First-principles data

With PET-MAD, on structures that it relaxed and DFT didn't, we obtain for the (0001) surface of Ru5Rh7 [R-3m] (remark: on the RuRh3 side of (0001), nearest to Rh) a co-adsorption energy of neighbouring N2 fragments from a machine-learning interatomic potential at its own optimised geometries of -0.20 eV.